a-InGaZnO₄, O atom (bonded to 3 In and 1 Zn; 2.79 Å from the defect) at interstitial H (charge -1; as H on metal; nearest metals In at 2.1 Å, In at 2.1 Å, Zn at 2.7 Å, Ga at 2.7 Å and In at 2.7 Å)
functional: HSE06 on r2SCAN geometries
remark: such values missed their lab check; a learned potential made the glass; usually not the lowest form at this charge
¹⁷O quadrupolar coupling constant C_Q: 2.22 MHz